Calculated properties

| Compound | Space group | Theory | Result |
|---|---|---|---|
| Sr2BiCmO6 | P21/c | r²SCAN | sizes of spin moments (with spin-orbit coupling, Cm) 6.08 μB |
| CaNiPtO4 | Imma | r2SCAN+U | sizes of spin moments (with spin-orbit coupling, Ni) 1.69 μB |